{"compound": "Y/Mo co-substituted Hf₀.₅Zr₀.₅O₂ (monoclinic, P21/c) with cation fractions of 12.5% and 6.25%, respectively", "system": "stress-free, one quasi-random Hf13Zr13Y4Mo2O64 cell", "method": "LDA", "remark": "not checked against measurements", "mean optical permittivity": 5.37}
{"compound": "Pca2₁ Hf₀.₇₅Zr₀.₂₅O₂ with 6.25% Gd on cation sites, compensated by vacancies on 1.56% of O sites", "system": "stress-free, one quasi-random Hf23Zr7Gd2O63 cell", "method": "HSE06", "remark": "not checked against measurements", "mean optical permittivity": 4.43}
{"compound": "m-HfO₂ (space group P21/c) with substitutional La at 6.25% of cation sites and H at 3.12% of anion sites", "system": "stress-free, one quasi-random Hf30La2O62H2 cell", "method": "HSE06", "remark": "not checked against measurements", "mean optical permittivity": 4.28}
{"compound": "polar Pca2₁ phase of HfO₂ with 12.5 cat.% Sc and 6.25 cat.% Mo", "system": "stress-free, one quasi-random Hf26Sc4Mo2O64 cell", "method": "r²SCAN", "remark": "not checked against measurements", "mean optical permittivity": 4.92}
{"compound": "t-Hf₀.₅Zr₀.₅O₂ (space group P42/nmc) co-doped with 12.5% La and 6.25% Ti on cation sites plus 3.12% compensating V_O per O site", "system": "stress-free, one quasi-random Hf13Zr13La4Ti2O62 cell", "method": "r²SCAN+rVV10", "remark": "not checked against measurements; the tetragonal cell is distorted, and is tetragonal only on average", "mean optical permittivity": 4.90}
{"compound": "tetragonal (P42/nmc) Hf₀.₅Zr₀.₅O₂ doped with 12.5 at.% Ti (cation basis)", "system": "clamped to the polar phase's (111) plane at -2% biaxial strain, in its own lowest orientation, one quasi-random Hf14Zr14Ti4O64 cell", "method": "LDA", "remark": "not checked against measurements; the tetragonal cell is distorted, and is tetragonal only on average", "mean optical permittivity": 5.55}
{"compound": "La/V co-substituted Hf₀.₅Zr₀.₅O₂ (monoclinic, P21/c) with cation fractions of 9.38% and 9.38%, respectively", "system": "stress-free, one quasi-random Hf13Zr13La3V3O64 cell", "method": "r²SCAN+rVV10", "remark": "not checked against measurements", "mean optical permittivity": 5.01}
{"compound": "HfO₂, tetragonal, S.G. P42/nmc, cation sites 6.25% Ba and 12.5% Ta", "system": "stress-free, one quasi-random Hf26Ta4Ba2O64 cell", "method": "r²SCAN", "remark": "not checked against measurements; the tetragonal cell is distorted, and is tetragonal only on average", "mean optical permittivity": 4.78}
{"compound": "carbon-doped Hf₀.₅Zr₀.₅O₂, monoclinic P21/c polymorph, 3.12% anion-site substitution, 3.12% of O sites vacant as compensation", "system": "stress-free, one quasi-random Hf16Zr16C2O60 cell", "method": "LDA", "remark": "not checked against measurements", "mean optical permittivity": 5.41}
{"compound": "polar Pca2₁ phase of HfO₂ with 6.25 cat.% Mg and 6.25 cat.% W", "system": "stress-free, one quasi-random Hf28Mg2W2O64 cell", "method": "HSE06", "remark": "not checked against measurements", "mean optical permittivity": 4.46}
{"compound": "m-HfO₂ (P21/c) with 3.12% S on the anion sublattice", "system": "stress-free, Hf32O62S2 cell", "method": "HSE06", "remark": "not checked against measurements", "mean optical permittivity": 4.47}
{"compound": "polar orthorhombic (Pca21) Hf0.5Zr0.5O2 with K on 6.25% of the cation sites and compensating vacancies on 4.69% of the O sites", "system": "stress-free, one quasi-random Hf15Zr15K2O61 cell", "method": "r²SCAN+rVV10", "remark": "not checked against measurements; a more distorted form of the stress-free polar phase is lower", "mean optical permittivity": 4.73}
{"compound": "polar orthorhombic (Pca21) Hf0.25Zr0.75O2 with Mg on 6.25% of the cation sites and compensating vacancies on 3.12% of the O sites", "system": "stress-free, one quasi-random Zr23Hf7Mg2O62 cell", "method": "LDA", "remark": "not checked against measurements", "mean optical permittivity": 5.25}
{"compound": "monoclinic (P21/c) ZrO2 with N on 3.12% of the anion sites and Cl on 3.12% of the anion sites", "system": "stress-free, Zr32O60N2Cl2 cell", "method": "r²SCAN", "remark": "not checked against measurements", "mean optical permittivity": 5.00}
{"compound": "m-Hf₀.₅Zr₀.₅O₂ (P21/c) with 1.56% S on the anion sublattice", "system": "stress-free, one quasi-random Hf16Zr16O63S cell", "method": "r²SCAN", "remark": "not checked against measurements", "mean optical permittivity": 4.82}
{"compound": "polar orthorhombic (Pca21) Hf₀.₅Zr₀.₅O₂ with La on 3.12% of the cation sites and H on 1.56% of the anion sites", "system": "stress-free, one quasi-random Zr16Hf15LaO63H cell", "method": "LDA", "remark": "not checked against measurements", "mean optical permittivity": 5.34}